Task: estimate the r²SCAN result for BaIrO3 (C2/c).
Answer: formation energy per atom -1.8 eV atom⁻¹

Task: estimate the r²SCAN result for Heusler Pd2HfAl (Fm-3m).
Answer: formation energy per atom -0.8 eV atom⁻¹